We ran r²SCAN+rVV10 on Rb₃BP₂ (space group C2/c) and found that its ΔH_f is -0.5 eV per atom.
We ran DFT-r2SCAN on La2Pd4AgGe3 (space group P-4m2) and found that its principal EFG component V_zz at the La site is -3.54 ×10²¹ V/m², its EFG asymmetry (La) is 0.42, its La quadrupolar coupling constant C_Q (absolute value) is 17.6 MHz, its highest zero-field quadrupole resonance frequency of the La nuclei is 3.71 MHz, its principal EFG component V_zz at the Ag site is 7.43 ×10²¹ V/m² and its EFG asymmetry (Ag) is 0.00.
We ran DFT-r2SCAN on LaAg₂Al₁₀ (space group Fmmm) and found that its mean Bader effective charge Q_B of La is 1.31 e, its mean Bader effective charge Q_B of Ag is -1.23 e and its mean Bader effective charge Q_B of Al is 0.12 e.
We ran DFT-r2SCAN on V2CoPd (space group P4/mmm) and found that its hyperbolic window width is 0.00 eV and its absorptive part ε_2 of the interband dielectric function averaged from 800 to 2500 nm is 46.
We ran DFT-r2SCAN on LaTa₄O₁₂ (space group Im3̄m) and found that its local magnetic moment on O is 0.09 Bohr magnetons.
When SrLa₃Cr₄O₁₂ (space group Cm) is calculated with DFT-HSE06, the calculated band gap is 0.0 eV.
When ScCoAl4 (space group Pmma) is calculated with DFT-r2SCAN, the Co quadrupolar coupling constant C_Q (absolute value) is 25.8 MHz and the highest zero-field quadrupole resonance frequency of the Co nuclei is 5.52 MHz.
We ran DFT-r2SCAN on K₂HgZn₃F₁₂ (space group C2/m) and found that its mean atomic volume is 16 Å³/atom.